Computed values

r2SCAN+rVV10 gives C incorporated on the O sublattice (C_{O}) in tetragonal SnO a distance from the C atom to its nearest neighbour, Sn (charge -1) of 2.16 Å, a displacement of the C atom from the lattice site (charge -1) of 0.02 Å, a distance from the C atom to its nearest neighbour, Sn (charge -2) of 2.15 Å and a displacement of the C atom from the lattice site (charge -2) of 0.01 Å.